With HSE06 ΔSCF on r2SCAN geometries, we obtain for an O atom (neighbours Zn at 2.01 Å (which has 4 O), Zn at 2.01 Å (4 O), In at 2.15 Å (6 O), In at 2.24 Å (6 O); 2.38 Å from the defect) at an O vacancy (charge +2; the missing O was bonded to 2 In and 1 Zn; nearest metals In at 2.0 Å, In at 2.1 Å, Zn at 2.3 Å, Ga at 3.1 Å and Zn at 3.2 Å) in low-density non-crystalline InGaZnO4 (mass density 5.24 g/cm³) (remark: not checked against measurements; a learned potential made the glass; includes a lasting rearrangement of the glass; without the cell's charged background, about 0.2 eV higher per unit of positive charge) an E_B(O 1s) − ⟨E_B(O 1s, defect-free film)⟩ of 0.35 eV.